Within MACE-MPA-0 (machine-learned potential), LaCoGa₅ in #123 is found to have a Hill shear modulus of 51.45 GPa, a polycrystalline Young's modulus (Hill) of 125.2 GPa, a c11 of 153.3 GPa, a c12 of 29.59 GPa, a c13 of 39.97 GPa and a c33 of 138.7 GPa.

Within EAM (force field), Fe₃Au₅CoNi in #6 is found to have a Hill shear modulus of 44.15 GPa, a polycrystalline Young's modulus (Hill) of 121.2 GPa, a ν_VRH of 0.372, a longitudinal wave velocity of the polycrystalline aggregate of 3.814 km/s, an aggregate shear-wave velocity VS of 1.719 km/s and a θD from the mean sound velocity of 238.8 K.

Sr8Sn3GeP8 in P1 was studied in PET-OMat-S (machine-learned potential), where its Hill shear modulus equals 20.97 GPa, its polycrystalline Young's modulus (Hill) equals 53.11 GPa, its ν_VRH equals 0.266, its longitudinal wave velocity of the polycrystalline aggregate equals 4.009 km/s, its aggregate shear-wave velocity VS equals 2.264 km/s and its θD from the mean sound velocity equals 247.0 K.

Within r2SCAN, Ca4NiSe6 in R-3c is found to have a Hill shear modulus of 15.52 GPa, a polycrystalline Young's modulus (Hill) of 40.31 GPa, a c11 of 61.52 GPa, a c12 of 25.59 GPa and a c13 of 14.27 GPa.

LuCuCdAs₂ in #156 was studied in PET-MAD-S 1.6 (machine-learned potential), where its Hill shear modulus equals 25.02 GPa, its polycrystalline Young's modulus (Hill) equals 66.66 GPa, its c11 equals 123.7 GPa, its c12 equals 27.71 GPa, its c13 equals 46.19 GPa and its c33 equals 108.7 GPa.

K₂ZrF₆ in #189 (in the K₂UF₆ lattice) was studied in r2SCAN, where its Hill shear modulus equals 19.01 GPa, its polycrystalline Young's modulus (Hill) equals 47.67 GPa, its c11 equals 64.10 GPa, its c12 equals 27.93 GPa and its c13 equals 4.88 GPa.

Sn₁₃C in #44 was studied in PET-OMAD-S (machine-learned potential), where its Hill shear modulus equals 17.69 GPa, its polycrystalline Young's modulus (Hill) equals 46.84 GPa, its ν_VRH equals 0.324, its longitudinal wave velocity of the polycrystalline aggregate equals 3.396 km/s, its aggregate shear-wave velocity VS equals 1.733 km/s and its θD from the mean sound velocity equals 183.4 K.

MnIr₃Al₂ in #164 was studied in PET-OMat-S (machine-learned potential), where its Hill shear modulus equals 108.7 GPa, its polycrystalline Young's modulus (Hill) equals 280.2 GPa, its c11 equals 379.6 GPa, its c12 equals 153.1 GPa, its c13 equals 132.5 GPa and its c33 equals 401.6 GPa.

Within PET-OMat-S (machine-learned potential), VMoP₂ in #194 is found to have a Hill shear modulus of 135.0 GPa, a polycrystalline Young's modulus (Hill) of 325.5 GPa, a c11 of 285.9 GPa, a c12 of 85.53 GPa, a c13 of 134.5 GPa and a c33 of 430.3 GPa.

ordered Cd₀.₅Zn₀.₅S in #123 was studied in PET-OMAD-S (machine-learned potential), where its Hill shear modulus equals 40.92 GPa, its polycrystalline Young's modulus (Hill) equals 105.6 GPa, its c11 equals 137.5 GPa, its c12 equals 59.02 GPa, its c13 equals 53.77 GPa and its c33 equals 145.3 GPa.

MgMn₃SSe₃ in #156 (in the MgZn₃SSe₃ lattice) was studied in PET-OMat-S (machine-learned potential), where its Hill shear modulus equals 11.23 GPa, its polycrystalline Young's modulus (Hill) equals 31.68 GPa, its c11 equals 75.00 GPa, its c12 equals 50.97 GPa, its c13 equals 49.27 GPa and its c33 equals 86.54 GPa.

Within PET-MAD-S 1.6 (machine-learned potential), BeHgGe₂P₄ in #40 is found to have a Hill shear modulus of 44.57 GPa, a polycrystalline Young's modulus (Hill) of 111.7 GPa, a highest Gamma-point phonon wavenumber of the calculated cell of 576.4 cm^-1, an energy relative to the ordered I4̄ structure of 22.49 meV/atom, a ν_VRH of 0.253 and a longitudinal wave velocity of the polycrystalline aggregate of 5.198 km/s.

Within PET-OMat-S+D3(BJ) (machine-learned potential), ScSbSeTe₂ in #160 is found to have a Hill shear modulus of 24.27 GPa, a polycrystalline Young's modulus (Hill) of 61.79 GPa, a c11 of 78.64 GPa, a c12 of 25.79 GPa, a c13 of 31.48 GPa and a c33 of 73.43 GPa.

ordered Cd₀.₈Zn₀.₂S in #119 was studied in PET-MAD-S 1.6+D3(BJ) (machine-learned potential), where its Hill shear modulus equals 17.63 GPa, its polycrystalline Young's modulus (Hill) equals 48.48 GPa, its c11 equals 93.27 GPa, its c12 equals 39.59 GPa, its c13 equals 58.64 GPa and its c33 equals 82.90 GPa.

Within MACE-MPA-0 (machine-learned potential), In₆GaAs₇ in #146 (in the In₆GaP₇ lattice) is found to have a Hill shear modulus of 19.97 GPa, a polycrystalline Young's modulus (Hill) of 55.49 GPa, a c11 of 120.9 GPa, a c12 of 69.21 GPa, a c13 of 60.97 GPa and a c33 of 129.9 GPa.

Mg3YLu2Pd2Au in Amm2 was studied in PET-OMat-S (machine-learned potential), where its Hill shear modulus equals 18.19 GPa, its polycrystalline Young's modulus (Hill) equals 50.28 GPa, its ν_VRH equals 0.382, its longitudinal wave velocity of the polycrystalline aggregate equals 3.479 km/s, its aggregate shear-wave velocity VS equals 1.520 km/s and its θD from the mean sound velocity equals 183.5 K.

HfSn₂S₆ in #162 was studied in MACE-MPA-0+D3(BJ) (machine-learned potential), where its Hill shear modulus equals 24.64 GPa, its polycrystalline Young's modulus (Hill) equals 63.04 GPa, its c11 equals 130.8 GPa, its c12 equals 46.40 GPa, its c13 equals 20.96 GPa and its c33 equals 49.48 GPa.

VWO5 in Cm was studied in PET-OMat-S (machine-learned potential), where its Hill shear modulus equals 60.45 GPa, its polycrystalline Young's modulus (Hill) equals 159.6 GPa, its ν_VRH equals 0.320, its longitudinal wave velocity of the polycrystalline aggregate equals 6.413 km/s, its aggregate shear-wave velocity VS equals 3.298 km/s and its θD from the mean sound velocity equals 462.6 K.

Within SevenNet-l3i5 (machine-learned potential), Fe₂CoPt₈ in #12 (remark: doubtful: it relaxed to a cell whose proportions differ from the given one's by over 8%) is found to have a Hill shear modulus of 70.43 GPa, a polycrystalline Young's modulus (Hill) of 194.6 GPa, a ν_VRH of 0.381, a longitudinal wave velocity of the polycrystalline aggregate of 4.498 km/s, an aggregate shear-wave velocity VS of 1.969 km/s and a θD from the mean sound velocity of 272.2 K.

Within MACE-MPA-0 (machine-learned potential), Mn₇CuO₈ in #123 (remark: not the ground state) is found to have a Hill shear modulus of 41.30 GPa, a polycrystalline Young's modulus (Hill) of 113.5 GPa, a c11 of 190.7 GPa, a c12 of 144.5 GPa, a c13 of 139.7 GPa and a c33 of 150.8 GPa.

Within MACE-MPA-0+D3(BJ) (machine-learned potential), Li₂In₂SiS₆ in #9 is found to have a Hill shear modulus of 19.28 GPa, a polycrystalline Young's modulus (Hill) of 48.96 GPa, a ν_VRH of 0.270, a longitudinal wave velocity of the polycrystalline aggregate of 4.315 km/s, an aggregate shear-wave velocity VS of 2.424 km/s and a θD from the mean sound velocity of 289.5 K.

Cs₂NaAsF₆ in #225 was studied in vdW-DF3-opt1, where its Hill shear modulus equals 22.80 GPa, its polycrystalline Young's modulus (Hill) equals 57.97 GPa, its c11 equals 71.92 GPa, its c12 equals 27.49 GPa and its c44 equals 23.19 GPa.

Within PBEsol, MgSnTe2 in P4/nmm is found to have a Hill shear modulus of 29.96 GPa, a polycrystalline Young's modulus (Hill) of 74.41 GPa, a c11 of 83.79 GPa, a c12 of 43.13 GPa, a c13 of 14.37 GPa and a c33 of 121.4 GPa.

VWMoMn in #131 was studied in MACE-MPA-0 (machine-learned potential), where its Hill shear modulus equals 106.1 GPa, its polycrystalline Young's modulus (Hill) equals 281.2 GPa, its c11 equals 403.4 GPa, its c12 equals 213.7 GPa, its c13 equals 184.0 GPa and its c33 equals 447.1 GPa.